Simulation summary

bare C54-phase TiSi$_{2}$(001), pyridine adsorbed, 1.57 nm² cell, gas at 10 Pa by transition-state theory on rev-vdW-DF2//r2SCAN+rVV10 (remark: not checked against measurements; the slab has a lower form) => log10 of the equilibrium site occupancy (fraction of sites) by the intact molecule at 250 °C, neglecting reactions -0.2
4H-silicon carbide, N$_{\mathrm{C}}$–P$_{\mathrm{C}}$ center, 4H polytype, charge +1, spin 1/2, on the hexagonal site of C and the hexagonal site of C, about C1 symmetry, nucleus: Si with 2 C at 1.85 Å, 1 N at 1.88 Å and 1 P at 2.20 Å, with the most spin by PBEsol on HSE06 geometries (remark: sensitive to the k-mesh) => site spin magnetisation (Voronoi-cell integration) 0.183 electrons
amorphous Ga-Zn oxide (Ga:Zn = 1:2), O atom (bonded to 1 Ga and 2 Zn; 1.70 Å from the defect) at interstitial H (charge +1; as a hydroxyl; nearest metals Ga at 2.4 Å, Zn at 2.5 Å, Zn at 2.5 Å, Zn at 2.6 Å and Zn at 2.8 Å) by HSE06 on r2SCAN geometries (remark: such values missed their lab check; a learned potential made the glass; includes a lasting rearrangement of the glass) => ¹⁷O C_Q 3.93 MHz
silanol-terminated SiO$_{2}$ (α-cristobalite, (101) face) with 4.9 single ≡Si–OH sites per nm², surface O atom (bonded to Si, and to Mo of the adsorbate; 0.3 Å below the adsorbate-free surface's top heavy atom) beside the adsorbed product of the step O-MoCl4* + iPrOH → O-MoCl3(OiPr)* + HCl (earlier: MoCl5 binds at O-H and loses Cl as HCl), coverage 0.61 per nm² by r2SCAN+rVV10 (remark: the product may have lower forms) => d_O-Si 1.65 angstrom, O–Mo bond length to the adsorbate 1.88 angstrom